Calculated properties

| Crystal | Symmetry | System | Method | Remark | Result |
|---|---|---|---|---|---|
| C₂₂H₁₆N₂ | P1̄ | - | r2SCAN+rVV10 | - | elastic stiffness C11 25.4 GPa; elastic stiffness C12 21.4 GPa; elastic stiffness C13 11.1 GPa; elastic stiffness C22 33.8 GPa; elastic stiffness C23 9.5 GPa; elastic stiffness C33 12.7 GPa |
| La₂PdPtSb₂ | P3m1 | - | r2SCAN+rVV10 | - | average Bader charge of La 1.63 e; average Bader charge of Pd -0.84 e; average Bader charge of Pt -1.25 e; average Bader charge of Sb -0.58 e |
| Pa₂O₄F | R3̄m | - | DFT-r2SCAN | - | Js 0.12 T; spin polarization of the density of states at the Fermi level 100 % |
| C6H8Cl3NO | P21/c | - | r2SCAN+rVV10 shifted to the HSE06 gap | - | direct absorption onset at α = 1 μm⁻¹ 4.84 eV; computed absorption threshold measured from the band-gap energy 0.23 eV; direct absorption onset at α = 10 μm⁻¹ 4.95 eV; direct optical absorption coefficient α at λ = 589 nm 0.00 per μm; ideal solar cell efficiency η (thickness L = 0.5 μm, direct absorption) 0.0 % |
| Ba₃SrAs₃ | P2₁3 | - | r2SCAN+rVV10 | - | barium 5d density of states at the Fermi energy per eV per barium atom 0.32; strontium 4d density of states at the Fermi energy per eV per strontium atom 0.38; arsenic 4s density of states at the Fermi energy per eV per arsenic atom 0.008; arsenic 4p density of states at the Fermi energy per eV per arsenic atom 1.98 |
| RuRhAl₂ | Fm3̄m | - | DFT-r2SCAN | - | incompressibility 221 GPa |
| NaPdPtO₄ | Imma | - | DFT-HSE06 | - | magnitude of the largest Pd magnetic moment within atomic spheres 0.56 μB; magnitude of the largest O magnetic moment within atomic spheres 0.16 μB |
| Nb₃GeB | Cmcm | - | DFT-r2SCAN | - | volume-normalised absorption cross-section of a small spherical particle in water over 400–700 nm 12 μm²/μm³; volume-normalised absorption cross-section of a small spherical particle in water over 700–1350 nm 4.4 μm²/μm³ |
| KZnAsTe₃ | P2₁/m | - | r2SCAN+rVV10 | - | absolute value of the nuclear quadrupole coupling constant of zinc 3.02 MHz; highest NQR transition frequency for Zn 0.875 MHz; principal EFG component Vzz at the As site -5.96 ×10²¹ V/m²; electric field gradient asymmetry η at the arsenic nucleus 0.17; absolute value of the nuclear quadrupole coupling constant of arsenic 44.8 MHz; highest NQR transition frequency for As 22.5 MHz |
| BaAgPuTe₃ | Cmcm | - | r2SCAN+rVV10 | - | width of the fully spin-polarized energy window below the VBM 0.62 eV; spin splitting between the conduction band edges 0.80 eV |
| Ba₃Ce₂ThBi₆ | C2/m | - | r2SCAN+rVV10 | - | Drude plasma energy ħΩ_p 0.81 eV; √⟨v_F²⟩ 1.91 ×10⁵ m/s; interconnect figure of merit ρλ 156 ×10⁻¹⁶ Ω m²; lowest free-carrier plasma energy 0.78 eV; largest intraband plasma frequency 0.83 eV; ρλ product along the best axis 149 ×10⁻¹⁶ Ω m² |
| RbNaTcCl6 | P-31c | - | r2SCAN+rVV10 | - | m*_DOS (electrons) 14 m₀; effective density of states in the conduction band at room temperature 1.3e+21 per cm³; energy offset of the next same-spin conduction band 0.00 eV; hole effective mass mp* 6.3 m₀; density of states effective mass of holes 5.8 m₀; 300 K effective density of valence-band states NV 3.5e+20 per cm³ |
| NiIr₅Ga₆ | P2/m | - | DFT-r2SCAN | - | volume-normalised absorption cross-section of a small spherical particle in water over 400–700 nm 17 μm²/μm³; volume-normalised absorption cross-section of a small spherical particle in water over 700–1350 nm 5.9 μm²/μm³ |
| Bi₃MnO₇ | Pm | - | r2SCAN+U | - | elastic stiffness C46 -17.4 GPa |
| (NH₄)₂Si(NH₃)S₃·2NH₃ | P1̄ | - | r2SCAN+rVV10 | - | computed lowest direct bandgap 3.98 eV |
| La₄Ag₅Sb₇ | I4̄2m | 121Sb Mössbauer parameters | r2SCAN+rVV10 | - | ⟨δ⟩ relative to InSb 0.32 mm/s |
| NdVO3 | P-1 | - | DFT-HSE06 | 4f levels left out | computed electronic band gap 2.8 eV |
| potassium tetraiodopalladate (K₂PdI₄) | I4/mmm | - | r2SCAN+rVV10 | - | electron band mass 0.65 m₀ |
| K₆PaO₆ | R3̄ | - | DFT-r2SCAN | - | per-atom electron population of the occupied O(2p) states 4.9; centroid of the occupied O 2p PDOS (E_VBM = 0) -1.18 eV |
| copper(I) nitrate (CuNO₃) | R3̄c | - | DFT-r2SCAN | - | mean Cu Bader volume 10.4 Å^3; mean N Bader volume 5.6 Å^3; mean O Bader volume 11.2 Å^3 |
| LaPd₂Sb | R3̄m | - | DFT-r2SCAN | - | N(EF) with SOC 0.35 per eV per atom |
| Ti₄In₂BN | P3̄m1 | - | DFT-r2SCAN | - | Drude plasma energy ħΩ_p 3.14 eV; √⟨v_F²⟩ 3.32 ×10⁵ m/s; interconnect figure of merit ρλ 18.2 ×10⁻¹⁶ Ω m²; lowest free-carrier plasma energy 2.04 eV; largest intraband plasma frequency 3.57 eV; ρλ product along the best axis 14.0 ×10⁻¹⁶ Ω m² |
| Zr₂FeGe₂ | P4/mbm | - | DFT-r2SCAN | - | E_f -0.7 eV/atom |
| MnIn₂AlSe₆ | C2/c | - | r2SCAN+rVV10 | - | transport spin polarization 100 % |